{"formula": "amorphous SiO2 film surface with an areal OH density of 4.1/nm²", "case": "reaction O-H* + Ru(cymene)(chd) → O-Ru(chd)(cymene·H)* (Ru(cymene)(chd) = (1,3-cyclohexadiene)(p-cymene)ruthenium), 1.45 nm² cell, gas at 10 Pa", "xc": "transition-state theory on ωB97M-V//r²SCAN+rVV10", "remark": "r2SCAN+rVV10 missed its lab check on sticking probabilities; a lower path may exist; one patch of a glass that a learned potential made; the adsorbed and transition states count from slightly different forms of the surface; the reference surface relaxed to a lower form; the slab has a lower form; with estimated vibrations", "log10 of the rate constant from the adsorbed state in s⁻¹ at 250 °C": -4.8}
{"formula": "amorphous HfO2 film surface with an areal OH density of 6.7/nm²", "case": "reaction O-H* + MoO2Br2 → O-MoOBr2(OH)*, 1.19 nm² cell, gas at 10 Pa", "xc": "transition-state theory on HSE06-D3(BJ)//r²SCAN+rVV10", "remark": "r2SCAN+rVV10 missed its lab check on sticking probabilities; one patch of a glass that a learned potential made", "log10 of the rate constant from the adsorbed state in s⁻¹ at 250 °C": 10.7}
{"formula": "amorphous Al2O3 film surface with an areal OH density of 7.2/nm²", "case": "reaction acetone → C3H5O* + H* (as an enolate), 1.11 nm² cell, gas at 10 Pa", "xc": "transition-state theory on optB88-vdW//r²SCAN+rVV10", "remark": "r2SCAN+rVV10 missed its lab check on sticking probabilities; a lower path may exist; includes a surface proton's move; one patch of a glass that a learned potential made; other bonds change too; the slab has a lower form; with estimated vibrations", "log10 of the rate constant from the adsorbed state in s⁻¹ at 250 °C": 2.9}
{"formula": "(0001) face of ruthenium with atomic oxygen adsorbed in one of every four hcp hollows (2×2 periodicity)", "case": "reaction BuSH → SBu* + H* (by S-H scission, with the H going to the surface's O; BuSH = butanethiol), 1.01 nm² cell, gas at 10 Pa", "xc": "transition-state theory on rev-vdW-DF2//r²SCAN+rVV10", "remark": "this method missed its lab check on sticking probabilities", "log10 of the rate constant from the adsorbed state in s⁻¹ at 250 °C": 9.0}
{"formula": "beta-Si3N4 (0001) with 6.0 OH and 6.0 NH groups per nm²", "case": "reaction O-H* + MoO2Br2 → O-MoOBr2(OH)*, 1.50 nm² cell, gas at 10 Pa", "xc": "transition-state theory on optB88-vdW//r²SCAN+rVV10", "remark": "r2SCAN+rVV10 missed its lab check on sticking probabilities; a lower path may exist; the slab has a lower form; with estimated vibrations", "log10 of the rate constant from the adsorbed state in s⁻¹ at 250 °C": 1.6}
{"formula": "bare (110) face of tungsten", "case": "reaction [C2H3O2]* + HfCp(NMe2)3 → NMe2* + [C2H3O2]Hf(C5H5)(NMe2)2* (HfCp(NMe2)3 = (cyclopentadienyl)tris(dimethylamido)hafnium) at a full inhibitor layer of acetic acid (bound by AcOH → C2H3O2* + ½ H2; 7.4 per nm²), less one molecule per cell,, 1.48 nm² cell, gas at 10 Pa", "xc": "transition-state theory on optB88-vdW//r²SCAN+rVV10", "remark": "not checked against measurements; from a constrained structure, not a true saddle; with estimated vibrations", "log10 of the rate constant from the adsorbed state in s⁻¹ at 250 °C": -54.6}